First-principles data

DFT (PBEsol) gives the band of the bend of NH bonded to three Al (the 2nd highest in wavenumber of 4 such; one mode per cell) at the reacting site after the step N-H* + SiMe3(NMe2) → N-SiMe3* + HNMe2 on AlN(10-10) fully covered with Al–NH2 and N–H groups (one adsorbate per top-layer Al or N) (0.9 nm² cell) (remark: not checked against measurements; the product may have lower forms; rough, from few k-points) an IR band intensity per simulation cell (sum over both field directions parallel to the surface) of 510 km/mol.

DFT (PBEsol) predicts that the band of the wag of CH2 bonded to C and N (2 modes per cell) at the reacting site after the step Hf(NEtMe)4 → Hf(NEtMe)3* + NEtMe* on bare β-Si3N4(0001) (1.5 nm² cell) (remark: not checked against measurements; the product may have lower forms) has an infrared intensity per cell for polarization perpendicular to the surface of 8.0 km/mol.

r2SCAN+rVV10 gives the band of the torsion of OH bonded to Hf (one mode per cell) at the reacting site before the step Hf-O-H* + HfCl4 → Hf-O-HfCl3* + HCl (earlier: HfCl4 binds at O-H and loses Cl as HCl, then H2O replaces the grafted group's Cl with OH, releasing HCl (three times)) on α-cristobalite SiO2(101) with 4.9 single silanols per nm² (1.6 nm² cell) (remark: not checked against measurements; less sure, as it couples to atoms that were held) an infrared intensity per cell for polarization perpendicular to the surface of 23 km/mol.

DFT (PBEsol) gives the band of the Si-H stretch of SiH bonded to Ge and two Si (one mode per cell) at the reacting site before the step SiH2Cl2(g) → SiHCl2* + H* (at two bonded surface atoms (bare Ge and bare Ge)) on otherwise hydrogen-terminated Si(110) surface (1.3 nm² cell) (remark: not checked against measurements) an infrared intensity per cell for polarization perpendicular to the surface of 6.6 km/mol.